DFT results

According to Boltzmann equation in the hybrid HSE06, AsCuGeS [R3m, rhombohedral] has a share of the lattice thermal conductivity that is tunnelling between modes at 300 K by the Boltzmann equation in HSE06 of 0.75 %, a ratio of the best direction's lattice thermal conductivity to the worst's at 300 K by the Boltzmann equation in HSE06 of 1.39, a lattice thermal conductivity in its worst direction at 300 K by the Boltzmann equation in HSE06 of 9.37 W/(m K), a mean width of the phonons, as a share of their frequency, at 300 K by the Boltzmann equation in HSE06 of 1.42 % and a mean lattice thermal conductivity in HSE06 at 300 K of 11.78 W/(m K).

According to Boltzmann equation in the hybrid HSE06, with Sr's mass set to 23, Sr3Ga3NbSi2O14 [P321] (temperature: 300, mass of: Sr, mass: 23.0) has a mean lattice thermal conductivity at 300 K by the Boltzmann equation in HSE06, with one element's mass changed of 2.02 W/(m K), a lattice thermal conductivity in its best direction at 300 K by the Boltzmann equation in HSE06, with one element's mass changed of 2.40 W/(m K), a lattice thermal conductivity in its worst direction at 300 K by the Boltzmann equation in HSE06, with one element's mass changed of 1.83 W/(m K), a ratio of the best direction's lattice thermal conductivity to the worst's at 300 K by the Boltzmann equation in HSE06, with one element's mass changed of 1.31, a mean lattice thermal conductivity with one isotope of each element at 300 K by the Boltzmann equation in HSE06, with one element's mass changed of 2.03 W/(m K) and a mean width of the phonons, as a share of their frequency, at 300 K by the Boltzmann equation in HSE06, with one element's mass changed of 3.04 %.

At the r²SCAN with independent particles and HSE06's gap, at 589 nm level, trithorium tetranitride (Th3N4) [R-3m, rhombohedral] shows a birefringence at 589 nm, if that lies below the direct gap of 0.094 and a refractive index at 589 nm, if that lies below the direct gap of 2.88.

According to r2SCAN, SnGeSi2 [I-42d] has a density of 4.26 g/cm³, an energy above competing phases of 99 meV/atom and a cohesive energy of 4.02 eV/atom.